Task: estimate the r²SCAN+rVV10 result for CsCrP$_{2}$OS$_{6}$ (space group C2, monoclinic).
Answer: T$_{CW}$ 12 K

Q: What does r²SCAN+rVV10 give for Rb2AgSnBr5 (space group Cmc21)?
A: The conduction-band effective mass along a is 0.29 m_e, the m$_{e}$*[001] is 1.6 m_e and the m$_{e}$*[010] is 36 m_e.

Task: estimate the r²SCAN+U+rVV10 result for Na$_{2}$WCl$_{6}$ (space group P2$_{1}$/c, monoclinic).
Answer: m$_{h}$* (21° from a*) 5.1 m_e, hole effective mass along the b axis 8.6 m_e and effective mass of holes in the [10$\bar{1}$] direction 36 m_e

Q: What does r²SCAN+rVV10 give for Rb2Tl2SnCl6 (space group C2/m)?
A: The mean atomic volume is 34 Å^3/atom.

Q: What does r²SCAN give for BaInTeO$_{6}$ (space group P312, trigonal)?
A: The magnitude of the O spin magnetic moment with spin-orbit coupling is 0.16 μ_B and the total spin magnetic moment with spin-orbit coupling is 1.00 μB per formula unit.

Q: What does r²SCAN give for La$_{2}$NiGa$_{6}$ (space group Fm$\bar{3}$m, cubic)?
A: The mean atomic volume is 20 Å^3/atom.

Task: estimate the r²SCAN+U result for KPuBr$_{6}$ (space group R$\bar{3}$, rhombohedral).
Answer: energy above hull (E$_{hull}$) 107 meV atom⁻¹ and density 4.18 g/cm³

Q: What does r²SCAN give for Cu3Ag2Au2 (space group C2/m)?
A: The N(E$_{F}$) is 0.27 per eV per atom.

Q: What does r²SCAN+rVV10 give for C$_{4}$H$_{10}$Cl$_{2}$N$_{10}$Zn (space group C2/c, monoclinic)?
A: The mean Bader effective charge Q$_{B}$ of Zn is 1.23 e, the mean Bader effective charge Q$_{B}$ of C is 1.38 e, the mean Bader effective charge Q$_{B}$ of N is -0.94 e, the mean Bader effective charge Q$_{B}$ of H is 0.40 e and the mean Bader effective charge Q$_{B}$ of Cl is -0.70 e.

Experiment gives NaFeP2O7 (P21/c) a Néel temperature of 29.2 K (monoclinic, zero applied field, Moessbauer spectroscopy).
Task: estimate the r²SCAN+U result for II-NaFeP$_{2}$O$_{7}$.
Answer: antiferromagnetic-to-paramagnetic transition temperature 33 K, magnetic transition temperature (MFA) 51 K, T$_{CW}$ -59 K, width of the magnon spectrum 5.6 meV, maximum spin wave speed c$_{max}$ 3.6 km/s and slowest magnon speed 0.76 km/s

Task: estimate the r²SCAN result for BaMgIn$_{2}$Ge (space group Imm2, orthorhombic).
Answer: germanium 4s occupation number per atom 1.5, barycentre of the filled part of the Ge 4s band referenced to the Fermi energy -8.64 eV, germanium 4p occupation number per atom 3.5 and barycentre of the filled part of the Ge 4p band referenced to the Fermi energy -2.68 eV

Q: What does r²SCAN give for TaMo$_{3}$ (space group Immm, orthorhombic)?
A: The lightness (L*) is 81, the CIELAB a* (+ red, − green) is 1, the b* is 0.00 and the chroma (C*$_{ab}$) is 1.

Q: What does r²SCAN give for Pt$_{3}$Cu$_{2}$Zn$_{4}$ (space group C2/m, monoclinic)?
A: The imaginary part of the dielectric constant due to interband transitions at 3 eV is 8.2 and the imaginary part of the dielectric constant due to interband transitions at 5 eV is 7.1.

Q: What does r²SCAN give for CaMn$_{6}$Ge$_{6}$ (space group P6/mmm, hexagonal)?
A: The mean Bader effective charge Q$_{B}$ of Ca is 1.30 e, the mean Bader effective charge Q$_{B}$ of Mn is 0.28 e and the mean Bader effective charge Q$_{B}$ of Ge is -0.50 e.

Q: What does r²SCAN give for TiTa$_{2}$Ir (space group Ama2, orthorhombic)?
A: The shear modulus is 109 GPa, the E is 284 GPa, the Poisson's ratio is 0.30, the density is 15.2 g/cm³, the bulk modulus under hydrostatic loading is 234 GPa and the universal anisotropy index A^U is 0.40.

Q: What does r²SCAN give for Sc$_{4}$Ru$_{3}$Ir (space group I4/mmm, tetragonal)?
A: The worst-axis ρ$_{0λ}$ is 8.72 ×10⁻¹⁶ Ω m².

Task: estimate the r²SCAN+U result for cupromolybdite (Cu$_{3}$Mo$_{2}$O$_{9}$).
Answer: formation energy per atom -1.4 eV/atom

Q: What does r²SCAN+rVV10 shifted to the HSE06 gap give for C11H11ClO3 (space group P21)?
A: The refractive index at 589 nm in a direction 19° from the a axis is 1.62, the refractive index at 589 nm for light polarized along b is 1.71 and the n(589 nm) at 17° from c is 2.61.

Task: estimate the r²SCAN result for Sc$_{3}$Rh$_{2}$In$_{4}$ (space group P$\bar{6}$, hexagonal).
Answer: imaginary part of the dielectric constant due to interband transitions at 3 eV 15 and imaginary part of the dielectric constant due to interband transitions at 5 eV 8.5

Task: estimate the HSE06 result for Rb$_{3}$Au$_{2}$I (space group I4/mmm, tetragonal).
Answer: calculated E$_{g}$ (direct) 3.27 eV, calculated band gap with SOC 3.17 eV and calculated minimum direct band gap with spin-orbit coupling 3.22 eV

Q: What does r²SCAN give for V$_{3}$Ag (space group Cmmm, orthorhombic)?
A: The worst-axis ρ$_{0λ}$ is 19.0 ×10⁻¹⁶ Ω m².

Q: What does r²SCAN+rVV10 give for OsTc2O8 (space group P-3m1)?
A: The electric field gradient (EFG) V$_{zz}$ at technetium nuclei is 3.61 ×10²¹ V/m², the EFG asymmetry parameter η at the Tc site is 0.00, the Tc NQCC (absolute value) is 11.3 MHz and the highest ν$_{NQR}$(Tc) is 1.88 MHz.

Task: estimate the r²SCAN+rVV10 result for K$_{3}$InPu$_{2}$S$_{6}$ (space group C2/m, monoclinic).
Answer: net spin moment 0.0 μB per atom

Q: What does r²SCAN give for Mg$_{2}$MnIr$_{5}$B$_{2}$ (space group P4/mbm, tetragonal)?
A: The single-crystal elastic constant C11 is 333 GPa, the single-crystal elastic constant C12 is 173 GPa, the single-crystal elastic constant C13 is 133 GPa, the single-crystal elastic constant C33 is 465 GPa, the single-crystal elastic constant C44 is 125 GPa and the single-crystal elastic constant C66 is 107 GPa.